When SrCaZr2O6 (space group Imm2) is calculated with SevenNet-l3i5 (machine-learned potential), the E_f is -3.23 eV per atom.
When In4SeS3 (space group P3m1) is calculated with PET-MAD-S 1.6+D3(BJ) (machine-learned potential), the E_f is -0.74 eV per atom.